Simulation summary

clean NiSi(010) (Pnma setting, b the shortest axis), surface Si atom (bonded to 4 Ni and Si, and to C and Ni of the adsorbate; level with the adsorbate-free surface's top heavy atom) beside intact adsorbed Ni(CO)4, coverage 0.89 per nm²
functional: r2SCAN+rVV10
remark: the thin slab distorts; the surface is metastable, as it has a lower form; partly dissociated, with a bond stretched by over 18%; at best metastable, as a reacted form is lower
smallest bond length d(Si–Ni): 2.32 angstrom
max. Si-Ni bond distance: 2.63 angstrom
length of the Si–Si bond: 2.45 angstrom
surface–adsorbate Si–C bond length: 1.98 angstrom
surface–adsorbate Si–Ni bond length: 2.43 angstrom